Calculated properties

| compound | space group | functional | remark | LO(Γ) frequency [1/cm] |
|---|---|---|---|---|
| spinel cobalt(II,III) oxide | - | PBE+D3 | D3 may have made this false; the highest of several | 604 |
| stibnite-type bismuth sulfide | - | RPBE | it relaxed far from the starting structure; the highest of several in any direction | 296 |
| magnesium ferrite | #74 | r2SCAN+U | the highest of several in any direction; with HSE06's ε∞ | 733 |
| neodymium gallate | #62 | PBEsol | the highest of several in any direction | 628 |
| beta-silver molybdate | - | PBE0 | the highest of several | 899 |
| K3SbS4 | Cmc21 | HSE06 | the highest of several in any direction | 400 |
| 2H-tin disulfide | #164 | revPBE+D3 | the highest of several in any direction | 352 |
| cubic silicon pyrophosphate | #205 | PBE | the highest of several | 1292 |